First-principles data

formula  system  functional  remark  result
Ag diffusion along the Σ5 (210)[001] symmetric tilt grain boundary in fcc Ir  -  r²SCAN  this method missed its lab check  activation enthalpy of diffusion in the [001] direction, including any defect formation enthalpy 3.14 eV; activation enthalpy of diffusion in the [1-20] direction, including any defect formation enthalpy 3.48 eV; change in diffusion activation energy from bulk to boundary (direction of lowest activation energy) -0.90 eV; activation energy in the easiest direction minus the bulk value, plus the segregation energy -1.93 eV
Cu diffusion along the coincidence interface of Ru(0001) with O-terminated α-quartz SiO2(0001)  13:4 lattice match, 13.9° rotation, strains of -0.9% and -0.9% in SiO2  r²SCAN  this method missed its lab check; an idealized interface  activation enthalpy of diffusion in the [2-1-10] direction, including any defect formation enthalpy 1.06 eV; activation enthalpy of diffusion in the [01-10] direction, including any defect formation enthalpy 1.06 eV; change in diffusion activation energy from bulk to boundary (direction of lowest activation energy) -3.69 eV; activation energy in the easiest direction minus the bulk value, plus the segregation energy -4.63 eV
palladium interfacial diffusion at the coincidence-lattice interface of Cu(111) against Ru(0001)  13:12 surface unit cells, twist angle 16.1°, in-plane strain in Ru of -2.7% and -2.7%  RPBE  the same calculation in r2SCAN missed its lab check; an idealized interface  activation enthalpy of diffusion in the [-101] direction, including any defect formation enthalpy 1.53 eV; activation enthalpy of diffusion in the [1-21] direction, including any defect formation enthalpy 1.53 eV; change in diffusion activation energy from bulk to boundary (direction of lowest activation energy) -0.29 eV; activation energy in the easiest direction minus the bulk value, plus the segregation energy -0.31 eV
Mn diffusion along the Σ17 (410)[001] symmetric tilt grain boundary in fcc Cu  -  RPBE  the same calculation in r2SCAN missed its lab check; may depend on the cell's width  activation enthalpy of diffusion in the [001] direction, including any defect formation enthalpy 1.00 eV; change in diffusion activation energy from bulk to boundary (direction of lowest activation energy) -0.65 eV; activation energy in the easiest direction minus the bulk value, plus the segregation energy -1.03 eV